We ran PBEsol on HfCrTiN3 (space group Imm2, no. 44) and found that its volume per atom is 9.8 Å^3/atom.
When Ba2InNbO6 (barium indium niobate) (space group P4/mmm, no. 123) (biaxially strained by +2% in the (001) plane) is calculated with SevenNet-l3i5 (machine-learned potential), the volume per atom is 15.4 Å^3/atom.